DFT results

[LAK] NiPd intermetallic (P-6m2, No. 187): average DOS within approximately ±0.2 eV of the Fermi level = 1.021 states/eV per atom, average Fermi velocity = 3.032 10⁵ m/s, degree of spin polarisation around E_F = -76.37 %, max. atomic spin moment m_s = 1.025 Bohr magnetons
[r2SCAN] MgLaLuO4 (I4mm): average volume per atom = 12.6 Å³/atom
[PBEsol] ilmenite CdSnO3 (R-3), -0.5% biaxial strain in the (0001) plane: electron effective mass = 0.17 mₑ
[PBEsol] Si5C3Ge2 (I-4m2, No. 119), -3% isotropic strain within the (001) plane (remark: doubtful): elastic strain energy = 17.05 meV atom⁻¹
[PBEsol] cadmium mercury zinc oxide CdHg2Zn3O6 (Cm, No. 8), -1.5% isotropic strain within the (100) plane: largest Cd–ligand distance in the first coordination shell = 2.230 Å, strain along the (100) plane normal = 1.650 %
[PBEsol] ordered Hf0.5Zr0.5GeO4 (P422, No. 89), -1.2% isotropic strain within the (001) plane: average volume per atom = 10.0 Å³/atom
[LDA] ordered Si0.25Ge0.75 (P-4m2, No. 115), biaxially strained by +3.6% in the (001) plane, cell otherwise fixed: elastic strain energy = 29.61 meV atom⁻¹, average in-plane stress (tensile positive) = 5.728 GPa
[HSE06@PBE] ZnB2I8 (P-3m1, No. 164): calculated E_g = 1.07 eV